Calculated properties

Formula	Symmetry	Case	Theory	Remark	Result	expt.
Ge$_{2}$Al$_{2}$S$_{5}$	P-3m1	-	SevenNet-0 (machine-learned potential)	doubtful: it includes the strain energy of another functional's geometry	formation energy -0.57 eV per atom	-
Na$_{2}$CdPb (110)	F-43m	10.6 Å film	PBE	-	surface energy 0.31 J/m²	-
Zn$_{2}$SO	P4/mmm	-	PBEsol	-	volume 12.9 Å³ per atom	-
PdNi (11-20)	R-3m	6.6 Å film	PBE	doubtful: it includes the strain energy of another functional's geometry	surface energy 1.90 J/m²	-
CrB-type scandium monosilicide	Cmcm	-	PBEsol	-	density of states within about 0.2 eV of the Fermi level 0.520 states/eV per atom; mean Fermi velocity 4.305 10⁵ m/s	-
wurtzite BeO	P63mc	neutral Be vacancy, under +2.4% of biaxial strain in the (0001) plane, 36-atom cell	PBE	-	mean outward shift of the defect site's first shell of neighbours 0.203 Å; largest shift of a host atom 0.220 Å	-
Mg$_{2}$Ge$_{3}$O$_{8}$	C2/m	-	r²SCAN	-	shortest distance between two atoms 1.850 Å	-
InGaAs$_{2}$ (100)	Pmn2$_{1}$	4.1 Å film	PBEsol	-	calculated band gap 1.71 eV	Ga0.5In0.5As (alloy): band gap = 0.8 eV (polycrystal, 100 K, direct, n = 5e16 to 2.5e18 cm-3, photoconductivity)
hafnium zirconate (HfZrO$_{4}$)	P2$_{1}$	(001) surface plane, 5.2 Å film	PBE	-	electron affinity 1.47 eV	-
CoNiO$_{4}$	P2/m	-	PBE+D3(BJ)	-	volume 10.0 Å³ per atom	-
iron(II) chloride (FeCl$_{2}$)	P4$_{2}$/mnm	(100) surface plane, 14.9 Å film	LDA	not the ground state	density of states within about 0.2 eV of the Fermi level 1.071 states/eV per atom; spin polarisation near the Fermi level -99.97 %; largest spin moment on one atom 3.553 μB	-
PdSe2	Pa-3	(001) surface, 9.3 Å film	PBEsol	doubtful: it includes the strain energy of another functional's geometry	surface energy 0.52 J/m²	-